Calculated properties

tetragonal CaLa2Sb2 (P4/mbm)
functional: r2SCAN+rVV10
specific surface energy of the easiest face in its most favourable termination: 0.85 J/m^2
work function ϕ of the energetically favoured termination of the easiest-to-form crystal face: 3.03 eV

triclinic CsTa4Te6 (P-1)
functional: r2SCAN+rVV10
specific surface energy of the easiest face in its most favourable termination: 0.17 J/m^2

hexagonal Cs4Ta7Se14 (P-6)
functional: r²SCAN
specific surface energy of the easiest face in its most favourable termination: 0.19 J/m^2

orthorhombic BaPd2Sn (Pmmn)
functional: r²SCAN
specific surface energy of the easiest face in its most favourable termination: 0.47 J/m^2
work function ϕ of the energetically favoured termination of the easiest-to-form crystal face: 1.84 eV

triclinic BaLa3Ru7IrB8 (P-1)
functional: r²SCAN
specific surface energy of the easiest face in its most favourable termination: 0.82 J/m^2
work function ϕ of the energetically favoured termination of the easiest-to-form crystal face: 1.96 eV

orthorhombic RaLaY4O8 (Pmn21)
functional: r²SCAN
specific surface energy of the easiest face in its most favourable termination: 0.42 J/m^2
work function ϕ of the energetically favoured termination of the easiest-to-form crystal face: 1.84 eV

Sr4O3 (Pm-3m)
functional: r2SCAN+rVV10
specific surface energy of the easiest face in its most favourable termination: 0.53 J/m^2

rhombohedral RbHf7N8 (R-3m)
functional: r²SCAN
specific surface energy of the easiest face in its most favourable termination: 0.29 J/m^2
work function ϕ of the energetically favoured termination of the easiest-to-form crystal face: 2.53 eV

orthorhombic Sr2NiPdB2N2 (Pccm)
functional: r²SCAN
specific surface energy of the easiest face in its most favourable termination: 0.59 J/m^2
work function ϕ of the energetically favoured termination of the easiest-to-form crystal face: 1.33 eV

KHf3N4 (R-3m)
functional: r2SCAN+rVV10
specific surface energy of the easiest face in its most favourable termination: 1.34 J/m^2
work function ϕ of the energetically favoured termination of the easiest-to-form crystal face: 3.54 eV

monoclinic BaY2Zr6N9 (C2/m)
functional: r²SCAN
specific surface energy of the easiest face in its most favourable termination: 0.74 J/m^2

tetragonal Ba2Nb4O7 (P4/mmm)
functional: r²SCAN
specific surface energy of the easiest face in its most favourable termination: 0.73 J/m^2